Calculated properties

| compound | case | method | remark | Arrhenius activation energy of the reaction from the adsorbed state (250 °C) [eV] | log10 of the rate constant of the reaction from the adsorbed state in s⁻¹ (250 °C) | log10 of the reverse rate constant in s⁻¹ (250 °C) | log10 of the reaction probability per collision (250 °C) |
|---|---|---|---|---|---|---|---|
| amorphous HfO2 with 6.7 F per nm² | reaction F* + HfCp(NMe2)3 → NMe2* + Hf(C5H5)F(NMe2)2 (HfCp(NMe2)3 = (cyclopentadienyl)tris(dimethylamido)hafnium), 1.19 nm² cell, gas at 10 Pa | transition-state theory on rev-vdW-DF2//r2SCAN+rVV10 | this method missed its lab check on sticking probabilities; one patch of a glass that a learned potential made; the saddle may be that of another motion; the slab has a lower form | 0.75 | 7.8 | 9.3 | -0.4 |